When MnPdNi<sub>4</sub> (F-43m) (parallel spins) is calculated with BEEF-vdW, the volume is 13 Å³/atom.